Calculated properties

BaSrZn2Ge2 (space group P-3m1) by r2SCAN → interband imaginary permittivity ε″ at 0.5 eV 8.6, interband imaginary permittivity ε″ at 0.75 eV 10, interband imaginary permittivity ε″ at 1 eV 7.8, interband imaginary permittivity ε″ at 1.25 eV 11, interband imaginary permittivity ε″ at 1.5 eV 20, interband imaginary permittivity ε″ at 2 eV 19
In₂SnGeBr₆ (space group P4mm, #99) by r2SCAN+rVV10 → energy spacing of the two uppermost valence bands 2.11 eV
Zr3TaSe8 (space group R-3m) by r2SCAN+rVV10 → second-order elastic constant C11 121 GPa, second-order elastic constant C12 27.6 GPa, second-order elastic constant C13 11.0 GPa, second-order elastic constant C33 40.2 GPa, second-order elastic constant C44 6.4 GPa, second-order elastic constant C14 0.7 GPa
Li₂TlInTe₄ (space group I4̄, #82) by r2SCAN+rVV10 shifted to the HSE06 gap → RI (long-wavelength limit) 2.76, ion-clamped dielectric constant 7.60, refractive index at 589 nm 3.59, long-wavelength birefringence 0.002, birefringence Δn at 589 nm 0.060, absorption threshold for vertical transitions at α = 1 μm⁻¹ 1.77 eV
Cs₂PaUS₆ (space group Fm3̄m, #225) by r2SCAN+rVV10 shifted to the HSE06 gap → 589 nm absorption coefficient due to k-conserving transitions 18 per μm, photovoltaic efficiency limit of a 0.5 μm film from direct optical transitions 29.7 %
LiPO₂F₂ (space group C2/c, #15) by r2SCAN → computed smallest direct gap 6.73 eV
Y₄Si₂C (space group C2/m, #12) by r2SCAN → Y 4d orbital occupancy per atom 2.0, Si 3p orbital occupancy per atom 3.1, occupied Si 3p band centre relative to E_F -2.50 eV, C 2p orbital occupancy per atom 3.3, occupied C 2p band centre relative to E_F -1.96 eV
SrGaF₆ (space group Fm3̄m, #225) by r2SCAN → avg. Bader charge (Sr) 1.77 e, avg. Bader charge (Ga) 2.23 e, avg. Bader charge (F) -0.67 e